First-principles data

transition state of the gas-phase oxidative addition RhCp(CO) + CH3CH2I → Rh(C2H5)CpI(CO), singlet pathway
functional: ωB97X-D3(BJ)
magnitude of the imaginary frequency: 398 cm-1
total Hirshfeld charge on the first reactant's atoms: -0.04 e

TS for gas-phase activation of N₂H₄ by MoCl₄ via oxidative addition to form Mo(NH₂)₂Cl₄, elementary reaction 1 of 2 in the spin-singlet route
functional: ωB97X-D3(BJ)
remark: spin-contaminated
magnitude of the imaginary frequency: 138 cm-1
total Hirshfeld charge on the first reactant's atoms: -0.34 e
magnitude of the net spin population on the first reactant's atoms: 0.03

transition state of the gas-phase ligand exchange Rh(hfac)(CO)2 + Al(CH3)3 → Rh(CH3)(CO)2 + Al(hfac)(CH3)2, singlet path, step 1 of 2; hfac: hexafluoroacetylacetonate
functional: ωB97X-D3(BJ)
magnitude of the imaginary frequency: 109 cm-1
total Hirshfeld charge on the first reactant's atoms: 0.25 e

activated complex in the gas-phase protolytic reaction between TiF₄ and CH₃OH that yields Ti(CH₃O)F₃ and HF, singlet pathway
functional: ωB97X-D3(BJ)
magnitude of the imaginary frequency: 592 cm-1
total Hirshfeld charge on the first reactant's atoms: -0.12 e

transition state of the gas-phase reaction Al(CH3CH(CH3)O)(CH3)2 + Si(NH2)(OSiH3)3 → Al(CH3)2(NH2) + Si(OSiH3)3(OCH(CH3)2), singlet path, step 1 of 2; second reactant: a molecular model of an amino group on oxide; surface modeled: silicon oxynitride
functional: ωB97X-D3(BJ)
magnitude of the imaginary frequency: 86 cm-1
total Hirshfeld charge on the first reactant's atoms: -0.11 e

transition state of the gas-phase silylation Ti(N(CH3)2)4 + Si2H6 → Ti(N(CH3)2)3(SiH3) + SiH3N(CH3)2, singlet pathway
functional: ωB97X-D3(BJ)
magnitude of the imaginary frequency: 215 cm-1
Ti-Si distance (additional bond between the two reactants): 2.74 Å
Ti-Si Mayer bond order (additional bond between the two reactants): 0.27
Ti-H distance (additional bond between the two reactants): 2.38 Å
Ti-H Mayer bond order (additional bond between the two reactants): 0.12
total Hirshfeld charge on the first reactant's atoms: 0.15 e

TS of the ligand exchange TaI₅(g) + Si₂H₆(g) → TaHI₄(g) + SiH₃SiH₂I(g), singlet pathway
functional: ωB97X-D3(BJ)
magnitude of the imaginary frequency: 145 cm-1
Ta-Si distance (additional bond between the two reactants): 3.34 Å
Ta-Si Mayer bond order (additional bond between the two reactants): 0.18
total Hirshfeld charge on the first reactant's atoms: 0.07 e

transition state of the gas-phase reaction Ru(chd)(CO)2 + Si(NH2)4 → RuH(NHSi(NH2)3)(chd)(CO)2, singlet path; second reactant: a molecular model of an amino group; surface modeled: silicon nitride; chd: 1,3-cyclohexadiene
functional: ωB97X-D3(BJ)
magnitude of the imaginary frequency: 1026 cm-1
total Hirshfeld charge on the first reactant's atoms: 0.22 e

the transition state of the gas-phase ligand exchange TiF4 + SiH2Cl2 → TiHF3 + SiHCl2F, singlet path
functional: ωB97X-D3(BJ)
magnitude of the imaginary frequency: 78 cm-1
Ti-Si distance (additional bond between the two reactants): 2.74 Å
Ti-Si Mayer bond order (additional bond between the two reactants): 0.25
Ti-Cl distance (additional bond between the two reactants): 2.73 Å
Ti-Cl Mayer bond order (additional bond between the two reactants): 0.33
total Hirshfeld charge on the first reactant's atoms: -0.09 e

the transition state of the gas-phase addition MoO2Br2 + CH4 → Mo(CH3O)(OH)Br2, singlet path
functional: ωB97X-D3(BJ)
magnitude of the imaginary frequency: 732 cm-1
Mo-C distance (additional bond between the two reactants): 3.21 Å
Mo-C Mayer bond order (additional bond between the two reactants): 0.30
total Hirshfeld charge on the first reactant's atoms: -0.16 e

transition state of the gas-phase abstraction WH2Cp2 + CH3 → WHCp2 + CH4, on the S = 1/2 spin surface
functional: ωB97X-D3(BJ)
magnitude of the imaginary frequency: 286 cm-1
total Hirshfeld charge on the first reactant's atoms: 0.03 e
net spin population on the first reactant's atoms: 0.21

transition state of the gas-phase protolysis NiCp2 + N2H4 → Ni(NH2NH)Cp + CpH, along the triplet reaction coordinate
functional: ωB97X-D3(BJ)
magnitude of the imaginary frequency: 374 cm-1
total Hirshfeld charge on the first reactant's atoms: 0.13 e
net spin population on the first reactant's atoms: 1.85

transition state of the gas-phase oxidative addition Ir(Me-amd)(CO)2 + SiH4 → IrH(Me-amd)(SiH3)(CO)2, singlet path; Me-amd: N,N'-dimethylacetamidinate
functional: ωB97X-D3(BJ)
magnitude of the imaginary frequency: 179 cm-1
total Hirshfeld charge on the first reactant's atoms: 0.03 e

transition state of the gas-phase oxidative addition Rh(acac) + SiH2Cl2 → Rh(SiH2Cl)(acac)Cl, singlet path, step 2 of 2; acac: acetylacetonate
functional: ωB97X-D3(BJ)
magnitude of the imaginary frequency: 121 cm-1
Rh-Cl distance (additional bond between the two reactants): 2.47 Å
Rh-Cl Mayer bond order (additional bond between the two reactants): 0.43
total Hirshfeld charge on the first reactant's atoms: 0.12 e

the transition state of the gas-phase insertion SiH3CH3 + SiH2 → CH3SiH2SiH3, singlet path
functional: ωB97X-D3(BJ)
magnitude of the imaginary frequency: 131 cm-1
total Hirshfeld charge on the first reactant's atoms: 0.12 e

activated complex in the gas-phase reaction between Al(CH₃)₃ and cyclic OSiH₂OSiH₂OSiH₂OSiH₂ yielding Al(OSiH₂OSiH₂OSiH₂OSiH₂CH₃)(CH₃)₂, singlet path; second reactant: a molecular model of a siloxane ring of four Si; surface modeled: silica
functional: ωB97X-D3(BJ)
magnitude of the imaginary frequency: 164 cm-1
Al-Si distance (additional bond between the two reactants): 2.81 Å
Al-Si Mayer bond order (additional bond between the two reactants): 0.13
total Hirshfeld charge on the first reactant's atoms: 0.11 e

transition state of the gas-phase reaction MoOF4 + Si(OH)2(OSiH3)2 → MoO(OSi(OH)(OSiH3)2)F3 + HF, singlet path; second reactant: a molecular model of a geminal silanol; surface modeled: silica
functional: ωB97X-V
magnitude of the imaginary frequency: 719 cm-1
total Hirshfeld charge on the first reactant's atoms: -0.04 e

the transition state of the gas-phase addition CrO2Cl2 + H2 → Cr(OH)2Cl2, singlet path
functional: ωB97X-D3(BJ)
magnitude of the imaginary frequency: 1662 cm-1
Cr-H distance (additional bond between the two reactants): 2.33 Å
Cr-H Mayer bond order (additional bond between the two reactants): 0.18
total Hirshfeld charge on the first reactant's atoms: -0.10 e

TS of the protolysis RhCl(CO)₂(g) + CH₃CH(CH₃)OH(g) → Rh(CH₃CH(CH₃)O)(CO)₂(g) + HCl(g), singlet pathway
functional: ωB97X-D3(BJ)
magnitude of the imaginary frequency: 72 cm-1
Rh-C distance (additional bond between the two reactants): 2.38 Å
Rh-C Mayer bond order (additional bond between the two reactants): 0.20
Rh-H distance (additional bond between the two reactants): 2.05 Å
Rh-H Mayer bond order (additional bond between the two reactants): 0.15
total Hirshfeld charge on the first reactant's atoms: -0.06 e

activated complex in the gas-phase protolytic reaction between MoO₂Br₂ and H₂O₂ that yields MoO₂(OOH)Br and HBr, singlet pathway
functional: ωB97X-D3(BJ)
magnitude of the imaginary frequency: 688 cm-1
total Hirshfeld charge on the first reactant's atoms: -0.07 e

the transition state of the gas-phase ligand exchange Pt(MeCp)(CH3)3 + AlH3 → PtH(MeCp)(CH3)2 + AlH2(CH3), singlet path, step 1 of 2
functional: ωB97X-D3(BJ)
magnitude of the imaginary frequency: 330 cm-1
Pt-Al distance (additional bond between the two reactants): 2.81 Å
Pt-Al Mayer bond order (additional bond between the two reactants): 0.21
total Hirshfeld charge on the first reactant's atoms: 0.24 e

the transition state of the gas-phase oxidative addition IrCp(CO) + H2O → IrHCp(OH)(CO), singlet path
functional: ωB97X-D3(BJ)
magnitude of the imaginary frequency: 1303 cm-1
total Hirshfeld charge on the first reactant's atoms: 0.06 e

transition state of the gas-phase reaction Hf(CH3)2Cp2 + Si(OH)(CH3)(OSiH3)2 → Hf(OSi(CH3)(OSiH3)2)(CH3)Cp2 + CH4, singlet path; second reactant: a molecular model of a silanol beside a methyl; surface modeled: a low-k organosilicate
functional: ωB97X-D3(BJ)
magnitude of the imaginary frequency: 363 cm-1
Hf-H distance (additional bond between the two reactants): 2.23 Å
Hf-H Mayer bond order (additional bond between the two reactants): 0.14
total Hirshfeld charge on the first reactant's atoms: 0.04 e

transition state of the gas-phase protolysis Ir(acac)3 + HCl → Ir(acac)2Cl + Hacac, singlet path; Hacac: acetylacetone (enol), acac: acetylacetonate
functional: ωB97X-D3(BJ)
magnitude of the imaginary frequency: 174 cm-1
total Hirshfeld charge on the first reactant's atoms: 0.32 e